First-principles data

Crystal	Space group	System	Method	Volume [Å³ per atom]
PmIr2P2	P3121	-	r2SCAN	18.2
Ca2Rh2Be	C2/c	-	r2SCAN	18.8
Na2PbI4	Cmmm	-	r²SCAN+rVV10	37.4
triclinic Ba3VO3(BO3)	No. 2	-	r²SCAN+U	17.8
tetragonal Cs2NaMnCl6	No. 139	-	r²SCAN+rVV10	27.0
trigonal NbGaSi	No. 153	-	r2SCAN	15.6
monoclinic ordered Cs0.5Rb0.5KTe3	No. 6	spin polarisation off	r2SCAN	40.6
tetragonal RbAl2F7	No. 123	-	HSE06	13.2